Compound, Symmetry, Case, Method, Remark, Electron effective mass [electron masses]
SrCaAuP, Cm, -, r²SCAN, doubtful, 0.47
cadmium(II) bromide (CdBr2), "R-3m, no. 166", "2D slab, 4L", HSE12s, -, 0.30
Mg2Si3O8, "C2/m, no. 12", -, GGA-PBEsol, -, 0.40
ordered Zn1.5Cd0.5TaN3, "C2, no. 5", -, GGA-PBEsol, -, 0.45
CsHg2TlTe2Se2, "C2, no. 5", -, mTASK, -, 0.57
Be2Zn3SSe4, Cm, -, GGA-PBEsol, -, 0.17
RaI4, "P-1, no. 2", -, GGA-PBEsol, -, 0.47
LaLu2AlO6, "Pmn21, no. 31", -, mBEEF, -, 0.52
NaSr2O6At, Fm-3m, -, HSE, -, 0.46
orthorhombic silicon diphosphide, "Pnma, no. 62", "2D slab, 1 layer thick", HISS, doubtful, 0.25
CDP (CsH2PO4), "Fdd2, no. 43", -, vdW-DF2, -, 0.45
LiSr4Nb3O12, Im-3m, -, r²SCAN, -, 0.79